Q: What does r²SCAN give for a (011)-oriented Hf₄GaC₂ surface (Cmcm)?
A: The surface energy is 2.34 J/m2.

Task: estimate the r²SCAN result for a (111)-oriented CdSc₂S₄ surface (Fd3̄m).
Answer: surface energy 0.84 J/m2

Q: What does r²SCAN give for a (103)-oriented CeAu₂Al₂ surface (P4/nmm)?
A: The surface energy is 1.23 J/m2.

Task: estimate the r²SCAN+rVV10 result for a (311̄)-oriented Tl₂Mg₃Cl₈ surface (C2/m).
Answer: surface energy 0.24 J/m2

Q: What does r²SCAN give for a (101̄0)-oriented Th₅CSb₃ surface (P6₃/mcm)?
A: The surface energy is 0.97 J/m2.

Q: What does r²SCAN give for a (311)-oriented Nd₄MgIr surface (F4̄3m)?
A: The surface energy is 1.02 J/m2.

Task: estimate the r²SCAN result for a (211)-oriented Li₂Mg₂Ag₅ surface (P1̄).
Answer: surface energy 0.86 J/m2

Task: estimate the r²SCAN+rVV10 result for the (11-20) surface of AuAlS2 (P63/mmc).
Answer: surface energy 0.69 J/m2